Simulation summary

Calculations on Mn6FeZnN2 [#123] with r²SCAN yield a shear modulus G of 86 GPa and a modulus of elasticity in tension of 213 GPa.
Calculations on Th3B2N3 [Cmmm] with r²SCAN yield a cell volume per atom of 14.5 Å³ per atom.
With r2SCAN+rVV10, we obtain for a (10-1)-oriented KSb2Se4 surface [#2] a surface energy σ of 0.24 J/m2.
With r²SCAN, we obtain for a (001)-oriented HfZrSb surface [#139] (slab: large) a fluorine adsorption energy calculated with the r²SCAN functional of -2.107 eV.